DFT results

r2SCAN run on amorphous InGaZnO4 with a low mass density of 5.24 g cm⁻³, O atom (bonded to 1 In, 1 Ga and 1 Zn; 3.11 Å from the defect) at an O vacancy (charge 0; the missing O was bonded to 1 In, 1 Ga and 1 Zn; nearest metals Zn at 1.6 Å, Ga at 1.8 Å, In at 2.5 Å, Zn at 2.6 Å and In at 3.1 Å) (remark: not checked against measurements; a learned potential made the glass; with the core hole its sign may differ) finished: initial-state chemical shift of the O 1s binding energy from its mean in the defect-free film = 0.25 eV, O 1s binding energy shift in the initial-state approximation, relative to the same atom without the defect = -0.14 eV